Calculations on La2MnVO6 [P21/c] with r²SCAN+U yield a Mn local moment of 4.10 Bohr magnetons and a V local moment of 0.94 Bohr magnetons. With r²SCAN+rVV10 shifted to the HSE06 gap, we obtain for La2Se2S [Cmc21] a calculated absorption onset relative to the band gap of 0.81 eV, a photon energy hν at the 10 per micron onset of direct absorption of 2.93 eV, an α_direct at λ = 589 nm of 0.37 per μm and an ideal solar cell efficiency for a 0.5 μm thick absorber with direct absorption only of 11.1 %.